At the LAK on r²SCAN geometries level, an O atom (bonded to 2 Ga and 2 Zn at 1.85 to 2.25 Å) in amorphous Ga-Zn-O with Ga:Zn = 1:1 (non-defective cell, melt-quench realization 4) (remark: such values missed their lab check; a learned potential made the glass) shows a ¹⁷O quadrupolar coupling constant C_Q of -3.22 MHz.

At the DFT-r2SCAN level, an O atom (bonded to 3 Ga; 3.00 Å from the defect) at interstitial H (charge -1; as H on metal; nearest metals Ga at 1.7 Å, Ga at 1.9 Å, Ga at 2.8 Å, Ga at 3.2 Å and Ga at 3.3 Å) in amorphous-phase Ga2O3 (remark: such values missed their lab check; a learned potential made the glass; usually not the lowest form at this charge) shows a ¹⁷O quadrupolar coupling constant C_Q of 5.84 MHz and a η (EFG) of 0.14.

According to DFT-r2SCAN, an O atom (bonded to 1 In, 1 Ga and 1 Zn; 3.28 Å from the defect) at an O vacancy with one H 3.9 Å away (charge -1; as H on metal; the missing O was bonded to 1 In, 2 Ga and 1 Zn; the metals nearest to the vacant site are Zn at 1.5 Å, Ga at 1.8 Å, Ga at 2.1 Å, Zn at 2.6 Å and In at 3.6 Å) in amorphous In-Ga-Zn oxide (In:Ga:Zn = 2:3:1) (remark: such values missed their lab check; a learned potential made the glass; metals trap two of the electrons, and in HSE06 such forms are almost never as stable as charge +1) has a ¹⁷O quadrupolar coupling constant C_Q of 5.56 MHz and a η (EFG) of 0.39.

According to HSE06 on r²SCAN geometries, an O atom (bonded to 2 In and 1 Ga; 2.66 Å from the defect) at interstitial H (charge +1; as a hydroxyl; nearest metals Ga at 2.2 Å, In at 2.6 Å, In at 2.6 Å, In at 2.7 Å and In at 2.7 Å) in amorphous In-Ga-O with In:Ga = 3:1 (remark: such values missed their lab check; a learned potential made the glass) has a ¹⁷O quadrupolar coupling constant C_Q of 4.69 MHz.

At the DFT-r2SCAN level, an O atom (bonded to 3 Ga; 3.30 Å from the defect) at interstitial H (charge +1; as a hydroxyl; nearest metals Ga at 2.3 Å, Ga at 2.4 Å, Ga at 2.6 Å, Zn at 2.6 Å and Ga at 3.1 Å) in amorphous Ga-Zn-O with Ga:Zn = 5:1 (remark: such values missed their lab check; a learned potential made the glass) shows a ¹⁷O quadrupolar coupling constant C_Q of 5.61 MHz and a η (EFG) of 0.69.

At the LAK on r²SCAN geometries level, an O atom (bonded to 1 In, 1 Ga and 2 Zn at 1.90 to 2.20 Å) in In-Ga-Zn oxide (amorphous, 3:1:1 metal atomic ratio) (non-defective cell, melt-quench realization 5) (remark: such values missed their lab check; a learned potential made the glass) shows a ¹⁷O quadrupolar coupling constant C_Q of -1.45 MHz.

According to LAK on r²SCAN geometries, an O atom (bonded to 3 In and 1 Ga at 2.07 to 2.27 Å) in In-Ga-Zn oxide (amorphous, 3:2:1 metal atomic ratio) (non-defective cell, melt-quench realization 7) (remark: such values missed their lab check; a learned potential made the glass) has a ¹⁷O quadrupolar coupling constant C_Q of 2.48 MHz.

According to DFT-r2SCAN, an O atom (bonded to 3 Ga; 2.11 Å from the defect) at an O vacancy holding two H (charge +2; as one H on metal and a hydroxyl; the missing O was bonded to 2 Ga and 1 Zn; nearest metals Ga at 1.8 Å, Ga at 1.9 Å, Zn at 2.6 Å, Ga at 2.9 Å and Ga at 3.7 Å) in amorphous In-Ga-Zn oxide (In:Ga:Zn = 1:4:1) (remark: such values missed their lab check; a learned potential made the glass) has a ¹⁷O quadrupolar coupling constant C_Q of 5.28 MHz and a η (EFG) of 0.48.

According to r²SCAN with semicore states, an O atom (bonded to 1 Ga and 3 Zn at 1.83 to 2.05 Å) in In-Ga-Zn oxide (amorphous, 1:1:2 metal atomic ratio) (non-defective cell, melt-quench realization 7) (remark: such values missed their lab check; a learned potential made the glass) has a ¹⁷O quadrupolar coupling constant C_Q of -1.90 MHz.

At the LAK on r²SCAN geometries level, an O atom (bonded to 1 In and 4 Zn; 3.24 Å from the defect) at an O vacancy with one H 2.4 Å away (charge -1; as H on metal; the missing O was bonded to 1 In and 3 Zn; the metals nearest to the vacant site are In at 1.7 Å, Zn at 1.8 Å, Zn at 2.0 Å, Zn at 2.3 Å and In at 3.3 Å) in amorphous In-Zn-O with In:Zn = 1:3 (remark: such values missed their lab check; a learned potential made the glass; it may ionize in a larger cell; metals trap two of the electrons, and in HSE06 such forms are almost never as stable as charge +1) shows a ¹⁷O quadrupolar coupling constant C_Q of 2.31 MHz.

At the LAK on r²SCAN geometries level, an O atom (bonded to 1 Ga and 3 Zn; 2.76 Å from the defect) at an O vacancy (charge 0; the missing O was bonded to 2 Ga and 1 Zn; nearest metals Ga at 1.0 Å, Ga at 2.0 Å, Zn at 2.4 Å, Zn at 3.1 Å and Zn at 3.6 Å) in In-Ga-Zn oxide (amorphous, 1:3:6 metal atomic ratio) (remark: such values missed their lab check; a learned potential made the glass; the sign means little, as η is near 1) shows a ¹⁷O quadrupolar coupling constant C_Q of 1.32 MHz.

According to DFT-r2SCAN, an O atom (bonded to 2 In and 1 Ga; 2.64 Å from the defect) at an O vacancy (charge +2; the missing O was bonded to 2 In and 2 Ga; nearest metals Ga at 2.3 Å, Ga at 2.3 Å, In at 2.4 Å, In at 2.4 Å and In at 3.6 Å) in amorphous In-Ga-O with In:Ga = 2:1 (remark: such values missed their lab check; a learned potential made the glass) has a ¹⁷O quadrupolar coupling constant C_Q of 5.96 MHz and a η (EFG) of 0.27.

According to r²SCAN with semicore states, an O atom (bonded to 4 In at 2.09 to 2.29 Å) in amorphous In-Zn-O with In:Zn = 1:1 (non-defective cell, melt-quench realization 5) (remark: such values missed their lab check; a learned potential made the glass; the sign means little, as η is near 1) has a ¹⁷O quadrupolar coupling constant C_Q of -2.71 MHz.

According to HSE06 on r²SCAN geometries, an O atom (bonded to 1 In, 1 Ga and 2 Zn; 2.59 Å from the defect) at an O vacancy with one H 3.2 Å away (charge -1; as H on metal; the missing O was bonded to 1 In, 1 Ga and 1 Zn; the metals nearest to the vacant site are In at 1.7 Å, In at 2.0 Å, In at 2.3 Å, Zn at 2.3 Å and Zn at 3.7 Å) in amorphous In-Ga-Zn oxide (In:Ga:Zn = 5:1:6) (remark: such values missed their lab check; a learned potential made the glass; the structure isn't a minimum in HSE06; metals trap two of the electrons, and in HSE06 such forms are almost never as stable as charge +1; the sign means little, as η is near 1) has a ¹⁷O quadrupolar coupling constant C_Q of 2.58 MHz.

According to LAK on r²SCAN geometries, an O atom (bonded to 2 Ga and 1 Zn; 2.75 Å from the defect) at an O vacancy holding two H (charge 0; as two H on metals; the missing O was bonded to 4 Zn; nearest metals Zn at 1.6 Å, Zn at 1.8 Å, Zn at 2.3 Å, Zn at 2.6 Å and Zn at 3.4 Å) in amorphous Ga-Zn oxide (Ga:Zn = 1:2) (remark: such values missed their lab check; a learned potential made the glass; the sign means little, as η is near 1) has a ¹⁷O quadrupolar coupling constant C_Q of 4.77 MHz.

At the DFT-r2SCAN level, an O atom (bonded to 1 In, 1 Ga and 1 Zn; 2.19 Å from the defect) at interstitial H (charge +1; as a hydroxyl; nearest metals Ga at 2.5 Å, Ga at 2.5 Å, Zn at 2.9 Å, In at 3.0 Å and In at 3.9 Å) in In-Ga-Zn oxide (amorphous, 1:2:1 metal atomic ratio) (remark: such values missed their lab check; a learned potential made the glass) shows a ¹⁷O quadrupolar coupling constant C_Q of 4.37 MHz and a η (EFG) of 0.30.

At the LAK on r²SCAN geometries level, an O atom (bonded to 1 Ga and 2 Zn at 1.82 to 1.90 Å) in amorphous Ga-Zn-O with Ga:Zn = 1:5 (non-defective cell, melt-quench realization 6) (remark: such values missed their lab check; a learned potential made the glass) shows a ¹⁷O quadrupolar coupling constant C_Q of 3.88 MHz.

According to r²SCAN with semicore states, an O atom (bonded to 4 Zn at 1.91 to 2.26 Å) in amorphous In-Zn-O with In:Zn = 1:5 (non-defective cell, melt-quench realization 5) (remark: such values missed their lab check; a learned potential made the glass) has a ¹⁷O quadrupolar coupling constant C_Q of -2.06 MHz.

According to DFT-r2SCAN, an O atom (bonded to 2 In and 1 Ga; 2.80 Å from the defect) at interstitial H (charge -1; as H on metal; nearest metals Zn at 1.6 Å, In at 1.9 Å, Zn at 2.5 Å, Ga at 3.5 Å and Ga at 3.5 Å) in amorphous-phase InGaZnO4 (remark: such values missed their lab check; a learned potential made the glass; usually not the lowest form at this charge) has a ¹⁷O quadrupolar coupling constant C_Q of 6.10 MHz and a η (EFG) of 0.59.

According to DFT-r2SCAN, an O atom (bonded to 1 In and 2 Ga; 3.07 Å from the defect) at an O vacancy (charge +2; the missing O was bonded to 2 In and 1 Ga; nearest metals In at 1.9 Å, In at 2.3 Å, Ga at 2.6 Å, Ga at 3.1 Å and In at 3.2 Å) in amorphous In-Ga oxide (In:Ga = 1:1) (remark: such values missed their lab check; a learned potential made the glass) has a ¹⁷O quadrupolar coupling constant C_Q of 5.82 MHz and a η (EFG) of 0.28.

According to HSE06 on r²SCAN geometries, an O atom (bonded to 3 In and 1 Zn; 3.58 Å from the defect) at interstitial H (charge -1; as H on metal; nearest metals Zn at 1.9 Å, In at 1.9 Å, Zn at 1.9 Å, Zn at 3.2 Å and Zn at 3.2 Å) in amorphous In-Zn oxide (In:Zn = 1:2) (remark: such values missed their lab check; a learned potential made the glass; usually not the lowest form at this charge; includes a lasting rearrangement of the glass) has a ¹⁷O quadrupolar coupling constant C_Q of -2.53 MHz.

According to LAK on r²SCAN geometries, an O atom (bonded to 1 In and 3 Zn; 2.84 Å from the defect) at an O vacancy holding one H (charge +1; as H on metal; the missing O was bonded to 1 Ga and 2 Zn; nearest metals Ga at 1.8 Å, Zn at 2.1 Å, Zn at 2.8 Å, Zn at 3.2 Å and Zn at 3.3 Å) in amorphous In-Ga-Zn oxide (In:Ga:Zn = 1:1:4) (remark: such values missed their lab check; a learned potential made the glass) has a ¹⁷O quadrupolar coupling constant C_Q of -1.85 MHz.

According to LAK on r²SCAN geometries, an O atom (bonded to 3 Ga and 1 Zn at 1.94 to 2.09 Å) in amorphous Ga-Zn-O with Ga:Zn = 2:1 (non-defective cell, melt-quench realization 6) (remark: such values missed their lab check; a learned potential made the glass; the sign means little, as η is near 1) has a ¹⁷O quadrupolar coupling constant C_Q of 2.77 MHz.

At the DFT-r2SCAN level, an O atom (bonded to 3 Ga; 3.77 Å from the defect) at an O vacancy holding one H (charge -1; as H on metal; the missing O was bonded to 2 In and 1 Ga; nearest metals In at 1.9 Å, In at 1.9 Å, Ga at 1.9 Å, In at 3.3 Å and Ga at 3.5 Å) in amorphous In-Ga-O with In:Ga = 1:2 (remark: such values missed their lab check; a learned potential made the glass; metals trap two of the electrons, and in HSE06 such forms are almost never as stable as charge +1) shows a ¹⁷O quadrupolar coupling constant C_Q of 5.73 MHz and a η (EFG) of 0.59.